Computed values

formula; symmetry; system; functional; remark; hybrid-functional (HSE06) hole barrier ΔEv from GaAs for the most stable surface [eV]
GaCl3 (gallium trichloride); No. 64; (001) surface plane; band alignment (HSE06, as a correction to r2SCAN+rVV10); about 0.4 eV more on a face of like energy; 3.47
HfGe2O6; No. 15; (100) surface plane; band alignment (HSE06, as a correction to r2SCAN+rVV10); about 0.7 eV less on a face of like energy; 3.90